First-principles data

Calculations on antimony substituting for silicon (site 2 of 4) in Ir2PtNiSi4 (Pm) (on 1 of 16 sublattice sites) with r²SCAN yield an electronic density of states near the Fermi level (within about 0.4 eV) of 0.236 states/eV per atom.
With r2SCAN+D3(BJ), we obtain for the LiAg2Cd (110) surface (Fm-3m) (7.0 Å thin film) (remark: doubtful) an electronic density of states near the Fermi level (within about 0.2 eV) of 0.363 states/eV per atom.